DFT results

Q: What does GFN1-xTB (tight binding) give for InGa₄As₅ (Cm, monoclinic) (remark: without LO-TO splitting)?
A: The maximum zone-center phonon frequency (no LO-TO splitting) is 241 cm⁻¹.